DFT results

CrAsS4 [C2/m], input structure: variant 1 in space group C2/m by r²SCAN+rVV10 → minimum distance from Cr to any other atom 2.392 angstrom